Computed values

m-hafnium(IV) oxide, Ir interstitial (Ir_i), charge +2, spin 1/2, about Ci symmetry, nucleus: Hf with 7 O at 2.04 to 2.25 Å and 1 Ir at 2.58 Å, 2.58 Å from the atom with the most spin, mean of 2 alike | PBEsol on HSE06 geometries (remark: hardly checked against measurements for such a metal; the isotropic part lacks core polarization) | A_iso(¹⁷⁷Hf): -3.66 MHz | dipolar ¹⁷⁷Hf hyperfine coupling constant T (A∥ = a_iso + 2T): 0.55 MHz